Simulation summary

Task: estimate the r2SCAN result for orthorhombic In5PAs2Sb2 (Imm2, #44) (+3.6% shear strain between [100] and [001]).
Answer: energy difference ΔE with respect to the unstrained lattice 4.250 meV per atom and shear stress τ 1.250 GPa